[HISS + one-dimensional multiphonon theory with HSE06 coupling] baddeleyite-type hafnium(IV) oxide, interstitial C, total magnetization (μB): 1 for q = +3, 0 for q = +2, metastable minimum for q = +2 (remark: one charge is never the lowest (negative U); the host also self-traps holes; the repulsion is overstated; depends on where the coupling is taken; such values missed their lab check badly, and real capture can be far faster): hole capture cross section by direct multiphonon emission at room temperature for the defect in charge state +2 = 3.5e-21 cm²
[DD-r2SCAN + one-dimensional multiphonon theory with HSE06 coupling] diamond cubic elemental silicon, complex of interstitial N and substitutional Sb, total spin moment of 1 μB in the +1 charge state and 0 μB in the 0 charge state (remark: such values missed their lab check badly, and real capture can be far faster): hole capture cross section by direct multiphonon emission at room temperature for the defect in charge state 0 = 1.5e-15 cm²
[DD-r2SCAN + one-dimensional multiphonon theory with HSE06 coupling] 4H-SiC (space group P63mc), Rh on Si's site, on the hexagonal site of Si, net spin 0 μB at charge +1 and 1 μB at charge 0 (remark: from an extrapolated curve; other routes probably dominate; such values missed their lab check badly, and real capture can be far faster): electron capture cross section by direct multiphonon emission at room temperature for the defect in charge state +1 = 1.2e-21 cm²
[r2SCAN + one-dimensional multiphonon theory with HSE06 coupling] wurtzite gallium mononitride, complex of a Ga vacancy defect and a Mn substitutional on Ga, total spin moment of 4 μB in the +1 charge state and 5 μB in the 0 charge state (remark: the spin is unsure; a lower electronic state was found; such values missed their lab check badly, and real capture can be far faster): hole capture cross section by direct multiphonon emission at room temperature for the defect in charge state 0 = 5.8e-15 cm²
[r2SCAN + one-dimensional multiphonon theory with HSE06 coupling] β-trisilicon tetranitride, Fe substitutional on Si, total spin moment of 4 μB in the 0 charge state and 5 μB in the -1 charge state (remark: the spin is unsure; may be a broken-symmetry spin state; from an extrapolated curve; near or past the s-wave limit, so it only shows fast capture; such values missed their lab check badly, and real capture can be far faster): hole capture cross section by direct multiphonon emission at room temperature for the defect in charge state -1 = 7.9e-14 cm²